compound & symmetry & method & remark & result \\
\hline
Mn8MoW3 & P3m1 & DFT-PBEsol & - & real part of the complex refractive index at 589 nm 3.226; real part of the complex refractive index at 193 nm 1.007 \\
Cu10AlPt & P-62m & DFT-PBEsol & doubtful & real part of the complex refractive index at 589 nm 1.802 \\
SnV2 & Cmcm & DFT-r2SCAN & doubtful: the cells may differ in a second way, such as a distortion that only some of them made, so their differences needn't come from the stated change & real part of the complex refractive index at 589 nm 3.854; real part of the complex refractive index at 193 nm 1.844; Im(ñ) at 193 nm 2.428 \\
Hf2SSeTe2 & Pmm2 & DFT-PBEsol & doubtful & real part of the complex refractive index at 589 nm 3.586; Im(ñ) at 193 nm 1.741 \\